Computed values

With r²SCAN, we obtain for the rubidium gold sulfide RbAu3S2 in P-3m1, #164 an electronic permittivity by r2SCAN of 5.94.
Calculations on matlockite-type BiOCl with r²SCAN yield an electronic permittivity by r2SCAN of 5.08.
Calculations on KBr3 in Pnnm with r²SCAN yield an electronic permittivity by r2SCAN of 3.48.
Calculations on the bismuth vanadium oxide BiVO4 in Pmn21, #31 with r²SCAN yield an electronic permittivity by r2SCAN of 5.03.
Calculations on the potassium zinc phosphide KZnP in P63/mmc, #194 with r²SCAN yield an electronic permittivity by r2SCAN of 6.85.
With r²SCAN, we obtain for Bi4Re2O13 in P21 an electronic permittivity by r2SCAN of 4.34.
With r²SCAN, we obtain for LuAgS2 in I41md an electronic permittivity by r2SCAN of 7.08.
With r²SCAN, we obtain for RbAgTe in P63/mmc an electronic permittivity by r2SCAN of 6.44.
With r²SCAN, we obtain for LiBi(CO3)2 in R-3 an electronic permittivity by r2SCAN of 3.63.
With r²SCAN, we obtain for the cadmium tin selenide Cd2SnSe4 in I-4, #82 an electronic permittivity by r2SCAN of 7.05.
Calculations on the lithium magnesium indium chloride Li6Mg5In4Cl20 in I4/mmm, #139 with r²SCAN yield an electronic permittivity by r2SCAN of 3.31.
With r²SCAN, we obtain for Li2Ge2O5 in Ccc2 an electronic permittivity by r2SCAN of 2.74.
With r²SCAN, we obtain for the calcium uranium oxide CaUO4 in R-3m, #166 an electronic permittivity by r2SCAN of 5.63.
With r²SCAN, we obtain for SrNH in R3m, #160 an electronic permittivity by r2SCAN of 4.35.
Calculations on the potassium cadmium arsenide KCdAs in P4/nmm, #129 with r²SCAN yield an electronic permittivity by r2SCAN of 8.47.
With r²SCAN, we obtain for the strontium bismuth oxide SrBi2O6 in P-31m, #162 an electronic permittivity by r2SCAN of 4.05.
With r²SCAN, we obtain for the calcium scandium niobium oxide Ca2ScNbO6 in R3, #146 an electronic permittivity by r2SCAN of 4.40.
Calculations on Ba3SrTa2O9 in P63/m with r²SCAN yield an electronic permittivity by r2SCAN of 3.73.
With r²SCAN, we obtain for PbC4O4 in C2/m an electronic permittivity by r2SCAN of 3.91.
Calculations on the lutetium silver scandium oxide LuAg2ScO4 in P2/m, #10 with r²SCAN yield an electronic permittivity by r2SCAN of 5.13.
With r²SCAN, we obtain for the francium sodium aluminum iodide Fr2NaAlI6 in Fm-3m, #225 an electronic permittivity by r2SCAN of 3.73.
With r²SCAN, we obtain for PbYCuSe2S in Cmcm, #63 an electronic permittivity by r2SCAN of 9.93.
Calculations on rocksalt YN in Fm-3m, #225 with r²SCAN yield an electronic permittivity by r2SCAN of 9.64.
With r²SCAN, we obtain for BaAg2SiS4 in I-42m, #121 an electronic permittivity by r2SCAN of 5.75.
With r²SCAN, we obtain for AlTaO4 in Cmmm an electronic permittivity by r2SCAN of 4.27.
Calculations on ordered Sn2.5Si0.5O6P in Iba2, #45 with r²SCAN yield an electronic permittivity by r2SCAN of 3.82.
Calculations on Ba2TiO4 in Fmm2 with r²SCAN yield an electronic permittivity by r2SCAN of 4.63.
Calculations on the potassium silver phosphide K3Ag3P2 in R-3m, #166 with r²SCAN yield an electronic permittivity by r2SCAN of 7.02.
With r²SCAN, we obtain for Ga2GeSe2 in P3m1, #156 an electronic permittivity by r2SCAN of 8.22.
With r²SCAN, we obtain for the potassium chloride KCl3 in Pbca, #61 an electronic permittivity by r2SCAN of 3.01.
With r²SCAN, we obtain for TlPd2S3 in P-3m1 an electronic permittivity by r2SCAN of 16.06.
Calculations on Na2PbS2 in P-3m1 with r²SCAN yield an electronic permittivity by r2SCAN of 5.75.